Calculated properties

Ru(0001) with an adatom, added Ru atom (originally bonded to 3 Ru) carrying 2 acac, 1.57 nm² cell by r2SCAN+rVV10 → Bader charge of the Ru atom 0.99 e, total ligand charge by Bader partitioning -2.07 e, Δz of the Ru atom (positive outward) 0.34 Å, shortest ruthenium–surface bond length 2.55 Å, number of surface bonds retained by the Ru atom 3